{"formula": "BiBr2GdO2", "sg": "#99", "xc": "r2SCAN+rVV10", "size of the spin moment per gadolinium atom with spin-orbit interaction included [μB]": 6.83}
{"formula": "O6Rb3Sr2U", "sg": "#12", "xc": "r2SCAN+U", "size of the spin moment per uranium atom with spin-orbit interaction included [μB]": 0.85, "spin contribution to the total magnetic moment with SOC [μB per formula unit]": 0.94}
{"formula": "half-Heusler AuGdPb", "xc": "r2SCAN", "size of the spin moment per gadolinium atom with spin-orbit interaction included [μB]": 7.05}
{"formula": "Cu2Li2NpSe4", "sg": "#12", "xc": "r2SCAN", "size of the spin moment per neptunium atom with spin-orbit interaction included [μB]": 2.93}
{"formula": "Ir8Sr3Y", "sg": "#160", "xc": "r2SCAN", "size of the spin moment per iridium atom with spin-orbit interaction included [μB]": 0.00, "spin contribution to the total magnetic moment with SOC [μB per formula unit]": 0.00}
{"formula": "HfMnRu2", "sg": "P4/mmm", "xc": "r2SCAN", "size of the spin moment per manganese atom with spin-orbit interaction included [μB]": 3.68, "spin contribution to the total magnetic moment with SOC [μB per formula unit]": 3.42}
{"formula": "CoIrMn6", "sg": "#65", "xc": "r2SCAN", "size of the spin moment per cobalt atom with spin-orbit interaction included [μB]": 1.67, "size of the spin moment per iridium atom with spin-orbit interaction included [μB]": 0.26, "spin contribution to the total magnetic moment with SOC [μB per formula unit]": 8.44}
{"formula": "Ca15Ir4NiO24", "sg": "#3", "xc": "r2SCAN+U", "size of the spin moment per nickel atom with spin-orbit interaction included [μB]": 1.66, "spin contribution to the total magnetic moment with SOC [μB per formula unit]": 1.39}
{"formula": "FePd3Pt12", "sg": "#123", "xc": "r2SCAN", "size of the spin moment per iron atom with spin-orbit interaction included [μB]": 3.54, "size of the spin moment per palladium atom with spin-orbit interaction included [μB]": 0.11, "spin contribution to the total magnetic moment with SOC [μB per formula unit]": 5.66}
{"formula": "CoIr2", "sg": "#139", "xc": "r2SCAN", "size of the spin moment per cobalt atom with spin-orbit interaction included [μB]": 1.95, "size of the spin moment per iridium atom with spin-orbit interaction included [μB]": 0.34}
{"formula": "F7NpTl3", "sg": "#8", "xc": "r2SCAN", "size of the spin moment per neptunium atom with spin-orbit interaction included [μB]": 2.45}
{"formula": "PtV2Te6", "sg": "C2/m", "xc": "r2SCAN+rVV10", "size of the spin moment per vanadium atom with spin-orbit interaction included [μB]": 0.71}